Calculated properties

HgSr<sub>4</sub>As<sub>2</sub>S<sub>2</sub> (I4/mmm) by r2SCAN => ΔH<sub>f</sub> -1.64 eV atom⁻¹
Ti<sub>11</sub>PdO<sub>24</sub> (P2) by r²SCAN+U => ΔH<sub>f</sub> -3.06 eV atom⁻¹
CsRu4GaAl2Ge (P4/nmm) by r²SCAN+rVV10 => ΔH<sub>f</sub> -0.36 eV atom⁻¹
Bi<sub>2</sub>NiLa<sub>4</sub> (I-42d) by PBEsol => ΔH<sub>f</sub> -0.64 eV atom⁻¹
Mn2Pd5Al (Pbam) by r2SCAN => ΔH<sub>f</sub> -0.64 eV atom⁻¹
Sc<sub>7</sub>Sb<sub>3</sub>Te<sub>6</sub> (P-31m) by r²SCAN+rVV10 => ΔH<sub>f</sub> -1.32 eV atom⁻¹
Ga<sub>2</sub>CuLi<sub>4</sub>SbS<sub>8</sub> (P-42m) by PBE0 => ΔH<sub>f</sub> -0.94 eV atom⁻¹
Re<sub>6</sub>Mo<sub>2</sub>Ca<sub>5</sub>O<sub>32</sub> (P-1) by r2SCAN => ΔH<sub>f</sub> -2.29 eV atom⁻¹
Zn<sub>15</sub>GeS<sub>16</sub> (I-43m) by r2SCAN => ΔH<sub>f</sub> -0.90 eV atom⁻¹
kagome Sn<sub>2</sub>Fe<sub>3</sub> by r2SCAN => ΔH<sub>f</sub> 0.07 eV atom⁻¹
Mo<sub>30</sub>CsSb<sub>12</sub>P<sub>24</sub> (Pm) by r²SCAN+rVV10 => ΔH<sub>f</sub> -0.50 eV atom⁻¹
Cu<sub>2</sub>Ni<sub>4</sub>Te<sub>3</sub>O<sub>12</sub> (P-1) by r²SCAN+U => ΔH<sub>f</sub> -1.11 eV atom⁻¹